formula & space group & theory & theoretical band gap with spin-orbit coupling [eV] \\
\hline
tetragonal Sr$_2$Cu$_4$InSn$_3$ & P$\bar{4}$m2 & r2SCAN meta-GGA & 0.00 \\
monoclinic Ag$_6$Ga$_2$Sn & C2/c & r2SCAN meta-GGA & 0.00 \\
TaNbC & C2/m & r2SCAN meta-GGA & 0.00 \\
HfMnSi & I4/mmm & r2SCAN meta-GGA & 0.00 \\
tetragonal Pt$_7$ZnGe$_2$ & I4/mmm & r2SCAN meta-GGA & 0.00 \\
monoclinic YZrTe$_3$ & C2/m & r2SCAN+rVV10 & 0.00 \\
monoclinic Ca$_2$Sc$_3$Sn$_4$ & P2$_1$/c & r2SCAN meta-GGA & 0.00 \\
SrCa3Mg4Si8O24 & P2 & HSE06 hybrid DFT & 6.96 \\
tetragonal Co$_3$NiPt$_4$ & I4/mmm & r2SCAN meta-GGA & 0.00 \\
monoclinic Nb$_2$WTe$_6$ & C2/m & HSE06 hybrid DFT & 0.00 \\
monoclinic CsAgScTe$_3$ & P2$_1$/m & r2SCAN+rVV10 & 0.00 \\
tetragonal Sc$_2$Pt$_9$Sb & P4/mmm & r2SCAN meta-GGA & 0.00 \\
orthorhombic YPt$_4$ & Imma & r2SCAN meta-GGA & 0.00 \\
orthorhombic Sr$_2$CaAu & Pnma & r2SCAN meta-GGA & 0.00 \\
monoclinic Bi$_5$Sb$_7$ & Cm & HSE06 hybrid DFT & 0.00 \\
orthorhombic Y$_3$ScSb$_4$ & Cmmm & HSE06 hybrid DFT & 0.00 \\
CsRb4NaBi2 & P-6m2 & r2SCAN+rVV10 & 0.00 \\
trigonal Cs$_2$KMnI$_6$ & P$\bar{3}$m1 & r2SCAN+U+rVV10 & 0.00 \\
Ba2PtAs2 & C2/m & r2SCAN+rVV10 & 0.00 \\
rhombohedral AuSn$_2$Te & R3m & r2SCAN+rVV10 & 0.00 \\
orthorhombic HfZr$_2$NiPt$_2$Al$_3$ & Amm2 & r2SCAN meta-GGA & 0.00 \\
orthorhombic PdRhTe & Pnma & r2SCAN meta-GGA & 0.00 \\
orthorhombic PaNp$_2$O$_6$ & Immm & r2SCAN+U & 0.00 \\
monoclinic RbNp$_2$S$_4$ & P2/m & r2SCAN+rVV10 & 0.00 \\